crystal & symmetry & system & functional & surface energy of the lowest termination of (100) at the La-rich limit [J/m²] & work function of the lowest termination of (100) at the La-rich limit [eV] \\
\hline
cubic LaB6 & #221 & face: (1 0 0), rich: La & r²SCAN & 1.04 & 2.05 \\